Task: estimate the r²SCAN+U result for manganese palladium oxide (Mn3Pd7O20) (P2/m, no. 10).
Answer: modulus of volume elasticity 85 GPa, modulus of elasticity in shear 46 GPa and Young's modulus 118 GPa

Task: estimate the r2SCAN meta-GGA result for sodium copper zirconium sulfide (NaCu3ZrS4) (P-43m, no. 215).
Answer: modulus of volume elasticity 52 GPa, modulus of elasticity in shear 14 GPa and Young's modulus 40 GPa

Q: What does DFT (PBEsol) give for intermetallic LuPaRh2 (P2_1/c, no. 14)?
A: The modulus of volume elasticity is 131 GPa, the modulus of elasticity in shear is 38 GPa and the Young's modulus is 103 GPa.

Q: What does DFT (PBEsol) give for cesium indium tin telluride (CsInSn2Te6) (P1, no. 1)?
A: The modulus of volume elasticity is 15 GPa, the modulus of elasticity in shear is 8 GPa and the Young's modulus is 20 GPa.

Q: What does r²SCAN+rVV10 give for KH3PO4Cl (P3, no. 143)?
A: The modulus of volume elasticity is 23 GPa, the modulus of elasticity in shear is 9 GPa and the Young's modulus is 25 GPa.

Task: estimate the r2SCAN meta-GGA result for VSiB (Cmcm, no. 63).
Answer: modulus of volume elasticity 239 GPa, modulus of elasticity in shear 204 GPa and Young's modulus 476 GPa

Q: What does r2SCAN meta-GGA give for RhCuTeSe3 (Pc, no. 7)?
A: The modulus of volume elasticity is 85 GPa, the modulus of elasticity in shear is 44 GPa and the Young's modulus is 113 GPa.